Simulation summary

When MnFePtCo9 (space group P3m1) (biaxially strained by +2% in the (0001) plane) is calculated with DFT (PBE), the magnetic moment per atom is 1.78 μB per atom.